DFT results

Within DFT-PBEsol, the ScNi3Ga2 (10-10) surface [P6_3/mmc] (7.0 Å film) is found to have a density of states within about 0.2 eV of the Fermi energy of 0.789 states/eV per atom.
Within WC, the Ca4Ga2Al (0001) surface [R-3m] (16.7 Å film) is found to have a density of states within about 0.2 eV of the Fermi energy of 0.543 states/eV per atom.
PtCu2Al [I-4m2] was studied in DFT-HSE06, where its density of states within about 0.2 eV of the Fermi energy equals 0.260 states/eV per atom and its average electron speed at the Fermi level equals 10.06 10⁵ m/s.
Within DFT-PBEsol, a (10-11) film of MgZr2 (about 14 Å thick, with Cd for the outermost Mg) is found to have a density of states within about 0.2 eV of the Fermi energy of 0.935 states/eV per atom.
the FePd3Cu (0 0 1) surface [Cmcm] (7.7 Å film) was studied in DFT-r2SCAN, where its density of states within about 0.2 eV of the Fermi energy equals 0.603 states/eV per atom, its degree of spin polarisation around E_F equals -53.57 % and its maximum local spin moment equals 3.474 μB.
The (110) surface of Hf2MoPd [P4/mmm] (9.3 Å film) was studied in vdW-DF-cx, where its density of states within about 0.2 eV of the Fermi energy equals 1.060 states/eV per atom.
Within DFT-r2SCAN, the TaCo4Al5 (1 0 1) surface [P4/mmm] (11.1 Å film) is found to have a density of states within about 0.2 eV of the Fermi energy of 0.592 states/eV per atom.
the Mg3ZnAl3Ge2 (10-10) surface [P-62m] (5.8 Å film) was studied in DFT-HSE06, where its density of states within about 0.2 eV of the Fermi energy equals 0.467 states/eV per atom.
The (010) surface of YSc2Hf3N6 [C2/m] (14.4 Å film) was studied in r2SCAN+D3(BJ)+SOC, where its density of states within about 0.2 eV of the Fermi energy equals 0.325 states/eV per atom.
The (010) surface of V11Cr [Cmmm] (12.5 Å film) was studied in DFT-r2SCAN, where its density of states within about 0.2 eV of the Fermi energy equals 1.532 states/eV per atom.
The (010) surface of Hf5C4N [Immm] (6.9 Å film) was studied in DFT-HSE06, where its density of states within about 0.2 eV of the Fermi energy equals 0.136 states/eV per atom.
Within BEEF-vdW, SrAgZn2In [Imm2] is found to have a density of states within about 0.2 eV of the Fermi energy of 0.531 states/eV per atom.
the CaScTiPt2 (1 0 0) surface [I-4m2] (10.9 Å film) was studied in DFT-HSE06, where its density of states within about 0.2 eV of the Fermi energy equals 0.673 states/eV per atom.
the UTcC2 (0 0 1) surface [Pnma] (11.0 Å film) was studied in DFT-HSE06, where its density of states within about 0.2 eV of the Fermi energy equals 0.627 states/eV per atom.
Within DFT-HSE06, the HfTaAu (1 0 0) surface [P4/nmm] (5.1 Å film) is found to have a density of states within about 0.2 eV of the Fermi energy of 0.655 states/eV per atom.
The (010) surface of Sr2IrAuIn4 [Amm2] (11.2 Å film) was studied in DFT-PBEsol, where its density of states within about 0.2 eV of the Fermi energy equals 0.657 states/eV per atom.
the ZrAu2Al2 (1 0 0) surface [P4/nmm] (6.1 Å film) was studied in v2-sregTM, where its density of states within about 0.2 eV of the Fermi energy equals 0.666 states/eV per atom.
Within r2SCAN+rVV10, the μ-Ta7Ni6 (10-11) surface (12.5 Å film) is found to have a density of states within about 0.2 eV of the Fermi energy of 1.002 states/eV per atom.
Nb3MoCN2 [Immm] was studied in vdW-DF3-opt2, where its density of states within about 0.2 eV of the Fermi energy equals 0.398 states/eV per atom.
The (010) surface of ScPd [Cmcm] (9.8 Å film) was studied in HSEsol, where its density of states within about 0.2 eV of the Fermi energy equals 0.535 states/eV per atom.
WPt5Cu4 [P4/mmm] was studied in HISS, where its density of states within about 0.2 eV of the Fermi energy equals 0.381 states/eV per atom.
Within DFT (LDA), the Ta4W3Mo4 (1 1 0) surface [C2/m] (8.9 Å film) is found to have a density of states within about 0.2 eV of the Fermi energy of 0.807 states/eV per atom.
Within MS-PBEl, a (1 0 0) slab of NiBi (nickel bismuthide) [Cmcm] (7.4 Å film) is found to have a density of states within about 0.2 eV of the Fermi energy of 0.758 states/eV per atom.
Within rMS-RPBEl, a (0001) surface slab of Al (aluminum) (about 14 Å thick, with Ag for the outermost Al) (remark: doubtful) is found to have a density of states within about 0.2 eV of the Fermi energy of 0.483 states/eV per atom.
Within DFT-PBEsol, the (100) surface of SrMgPdSi2 [I-4m2] (4.2 Å film) (remark: doubtful) is found to have a density of states within about 0.2 eV of the Fermi energy of 0.529 states/eV per atom.
Within rVV10, a two-dimensional structure of ZrSnTe4 [P2/m] (1 layer) (remark: doubtful) is found to have a density of states within about 0.2 eV of the Fermi energy of 0.393 states/eV per atom.
Within DFT-HSE06, the (0001) surface of La2Pd6B [R-3m] (10.3 Å film) is found to have a density of states within about 0.2 eV of the Fermi energy of 0.265 states/eV per atom.
Within optB86b-vdW, RuPtNi2Al4 [P4mm] is found to have a density of states within about 0.2 eV of the Fermi energy of 0.414 states/eV per atom.
Within PBEsol+D3(BJ), Au2Zn3 [P-3m1] is found to have a density of states within about 0.2 eV of the Fermi energy of 0.309 states/eV per atom.
Within DFT-PBEsol, the Co2CuAl3 (1 1 0) surface [P4/mmm] (6.0 Å film) is found to have a density of states within about 0.2 eV of the Fermi energy of 0.613 states/eV per atom and a degree of spin polarisation around E_F of -16.31 %.
Within mBEEF, W6Mo [Fmmm] is found to have a density of states within about 0.2 eV of the Fermi energy of 0.491 states/eV per atom.
A (110) film of TiNiCuAl (about 8 Å thick, with Pt for the outermost Al) was studied in HSEsol, where its density of states within about 0.2 eV of the Fermi energy equals 0.458 states/eV per atom.